DFT results

compound & space group & case & method & remark & surface energy [J/m2] \\
\hline
half-Heusler ZrNiSn & F-43m & (331) surface, no spin & r²SCAN & may be polar & 2.08 \\